When Al$_2$C$_4$Nb$_5$Ti (P3m1, #156) is calculated with hybrid DFT (HSE06), the density of states within about 0.4 eV of the Fermi level is 0.250 states/eV per atom.
We ran PBEsol+DMFT on NiSbSn (F$\bar{4}$3m, #216) and found that its largest lasting moment of a d shell in the paramagnet is 0.060 μB, its largest instantaneous moment of a d shell is 0.959 μB and its mass enhancement of the quasiparticles is 1.139.
When AuPdRuV (Pmmm, #47) is calculated with DFT (PBEsol), the volume is 14 Å³/atom.
We ran DFT (PBEsol) on Ba2RhTaO6 (Fm-3m) and found that its lowest optical phonon at the zone centre (negative if imaginary) is 121.2 cm⁻¹ and its birefringence (extraordinary less ordinary index) is 0.000.
When CuInMn$_2$S$_4$ (I$\bar{4}$2m, #121) is calculated with hybrid DFT (HSE06) (remark: without LO-TO splitting), the highest zone-center phonon is 317 cm-1.
We ran PET-MAD-S 1.6 (machine-learned potential) on F$_6$InNb (Fm$\bar{3}$m, #225) and found that its elastic constant C11 is 25.46 GPa, its elastic constant C12 is 16.45 GPa and its elastic constant C44 is -5.93 GPa.
We ran SevenNet-l3i5+D3(BJ) (machine-learned potential) on LaYCu2O4 (P-3m1) and found that its volume is 17 Å³/atom.
When ordered Cs$_{0.5}$K$_{0.5}$LiSnS$_2$ (Cm, #8) is calculated with PBE0, the calculated smallest direct gap is 3.046 eV.